{"formula": "second transition state in the aqueous oxidation of the Si-H bond of Si(SiH3)2(OH)-H (a cluster model of silicon) by H2SO5", "case": "3 further explicit waters, etchant at 1 mol/L, its parts already together, multistep oxidation; at this point: H-O forms, Si-H breaks, O-O breaks and 2 H transfers", "xc": "B3LYP-D4/C-PCM", "Si–H_LG distance (LG: leaving group) [Å]": 1.582, "imaginary-mode frequency νi (magnitude) [cm^-1]": 526}
{"formula": "HfZrO₄", "sg": "Pc, monoclinic", "case": "Si substitutional on Hf, total magnetic moment 1 μB for q = +1 and 0 μB for q = 0", "xc": "HSE06", "remark": "it has rearranged away from the named sites", "mass-weighted structural difference ΔQ = (Σ mi ΔR_i²)^½ between charge states +1 and 0 [amu^½ Å]": 3.51, "maximum displacement of any atom between the q = +1 and q = 0 geometries [Å]": 0.35}
{"formula": "the aqueous equilibrium [Sn(C6H5O7)(H2O)]⁻ ⇌ [Sn(C6H4O7)(H2O)]²⁻ + H⁺", "case": "ligand, in any protonation state: citrate", "xc": "PBE0-D3(BJ)/SMD//B3LYP-D4 with 12 explicit outer waters", "remark": "the same calculation in ωB97M-V/SMD missed its lab check; the method's mean absolute error on like measurements is 2.2 log units", "negative base-10 logarithm of the acid dissociation constant at 25 °C": 2.5}
{"formula": "ZnO", "case": "Mo substitutional on Zn, charge +2, spin 1, about C3v symmetry, nucleus: O with 4 Zn at 1.92 to 1.99 Å, 4.35 Å from the atom with the most spin, mean of 6 alike", "xc": "r2SCAN on HSE06 geometries", "CQ(¹⁷O) [MHz]": -0.55, "Voronoi spin population of the atom [electrons]": 0.002}
{"formula": "thorium grain boundary diffusion in fcc iridium at the Σ9 (114)[1-10] symmetric tilt GB", "xc": "r2SCAN", "remark": "this method missed its lab check", "migration energy of the Th–vacancy pair on Ir sites along [1-10] [eV]": 1.99, "migration energy of the Th–vacancy pair on Ir sites along [22-1] [eV]": 4.82}
{"formula": "gas-phase dissociative ionization e⁻ + CuCp(N2) → CuCp + N2⁺ + 2 e⁻", "xc": "CCSD(T)//ωB97X-D3(BJ)", "remark": "not checked against measurements; some of this molecule's thresholds have a large triples correction", "0 K thermochemical threshold energy [eV]": 16.79}
{"formula": "HNMe2 adsorbed on bare α-Al2O3(1-102)", "case": "adsorbed as the whole molecule, 0.82 per square nanometre", "xc": "ωB97M-V//r2SCAN+rVV10", "energy of adsorption, negative when adsorption is favorable [eV]": -2.05}
{"formula": "Si–Br bond rupture by F⁻(aq) in the post-halogen-etch silicon model cluster Si(SiH₃)₃–Br", "case": "no added explicit waters, c(etchant) = 1 mol dm⁻³, adduct-free direct pathway", "xc": "ωB97M-V/SMD//B3LYP-D4", "remark": "this method missed its lab check; no saddle was found, so a constrained structure stands in for it; with so few waters the separated reactants lie too high, so the etchant seems too reactive", "electronic energy of the transition state relative to the separated reactants (Si-F forms and Si-Br breaks) [kJ/mol]": -6.3}
{"formula": "rutile TiO₂", "case": "Hg substitutional on Ti, total magnetic moment 1 μB for q = +1 and 0 μB for q = 0", "xc": "HISS", "remark": "one charge is never the lowest (negative U); depends on the cell's size; the host also self-traps holes; such values missed their lab check", "vertical transition energy for radiative hole capture, initial charge state 0 [eV]": 0.30, "vertical optical ionization energy, hole to the valence band, initial charge state +1 [eV]": 2.37}
{"formula": "C", "sg": "Fd-3m", "case": "B on C's site next to S on C's site, charge -1, atom: S with 3 C at 1.73 to 1.75 Å and 1 B at 1.75 Å, part of the defect", "xc": "r2SCAN ΔSCF", "remark": "such values missed their lab check, which had only other elements; one k-point can split like atoms by about 0.3 eV", "ΔEB(S 2p) relative to S_C (q = +2) [eV]": -6.83, "initial-state contribution to the S 2p core-level shift relative to substitutional S on the C site in charge state +2 [eV]": -6.66, "final-state relaxation contribution to the S 2p BE shift (reference: S on the C sublattice at charge +2) [eV]": -0.17}
{"formula": "H in place of one Si atom in the top plane of the Co/Si-terminated CoSi2(110) surface", "case": "H sits at the side of the vacancy, whose formation is included", "xc": "rev-vdW-DF2", "remark": "metastable, as the impurity lies lower away from the site", "perpendicular height of hydrogen measured from the outermost atoms of the clean surface [Å]": -0.19, "H displacement from the ideal lattice site [Å]": 1.03, "nearest-neighbor H–Co distance [Å]": 1.61, "nearest-neighbor H–Si distance [Å]": 1.74, "atoms-in-molecules (AIM) charge of hydrogen [e]": -0.37, "maximal displacement magnitude among host atoms [Å]": 0.18}
{"formula": "regular Si-N bond close to the interface between nitrided SiO₂ and polar-face 4H-SiC", "case": "0.3 Å into the amorphous SiO2 from interface 1, the Si face, (0001), of 4H-SiC against nitrided SiO2, total charge 0, reaction: Si-N + NH3 → Si-NH2 + H-N", "xc": "r2SCAN+rVV10", "remark": "one path at one site in one model; more than one step, with one saddle converged; not checked against measurements", "forward activation energy [eV]": 2.99, "activation energy for the reverse reaction, Ea,r [eV]": 0.82}